First-principles data

Cu4Al3 (R-3) by DFT (PBEsol) → C33 284.2 GPa, C44 34.98 GPa, Poisson's ratio from the Hill-averaged bulk and shear moduli 0.374